HfB2 (P6/mmm, No. 191), ruthenium hopping between interstitial positions
functional: optB86b-vdW on r²SCAN geometries
remark: not checked against measurements; may not be converged with the cell's size
transition-state solution energy of Ru, highest saddle, vs. elemental bulk Ru: 11.97 eV

Ti (P63/mmc, No. 194), copper hopping between interstitial positions
functional: RPBE on r²SCAN geometries
remark: not checked against measurements
transition-state solution energy of Cu, highest saddle, vs. elemental bulk Cu: 2.24 eV

Nb (Im-3m, No. 229), ruthenium hopping between interstitial positions
functional: DFT (r2SCAN)
remark: not checked against measurements
transition-state solution energy of Ru, highest saddle, vs. elemental bulk Ru: 2.39 eV

MoSi2 (I4/mmm, No. 139), ruthenium hopping between interstitial positions
functional: RPBE on r²SCAN geometries
remark: not checked against measurements; may not be converged with the cell's size
transition-state solution energy of Ru, highest saddle, vs. elemental bulk Ru: 7.16 eV

WSi2 (I4/mmm, No. 139), molybdenum hopping between interstitial positions
functional: optB86b-vdW on r²SCAN geometries
remark: not checked against measurements; may not be converged with the cell's size
transition-state solution energy of Mo, highest saddle, vs. elemental bulk Mo: 9.07 eV

TiB2 (P6/mmm, No. 191), copper hopping between interstitial positions
functional: PBEsol on r²SCAN geometries
remark: not checked against measurements; may not be converged with the cell's size
transition-state solution energy of Cu, highest saddle, vs. elemental bulk Cu: 8.98 eV

Zr (P63/mmc, No. 194), silver hopping between interstitial positions
functional: RPBE on r²SCAN geometries
remark: not checked against measurements
transition-state solution energy of Ag, highest saddle, vs. elemental bulk Ag: 2.68 eV

Hf (P63/mmc), Co migration by the interstitial mechanism
functional: DFT (r2SCAN)
remark: not checked against measurements; a lower path may be missing
transition-state solution energy of Co, highest saddle, vs. elemental bulk Co: 1.62 eV

ZrB2 (P6/mmm), Mo migration by the interstitial mechanism
functional: PBEsol on r²SCAN geometries
remark: not checked against measurements; may not be converged with the cell's size
transition-state solution energy of Mo, highest saddle, vs. elemental bulk Mo: 13.77 eV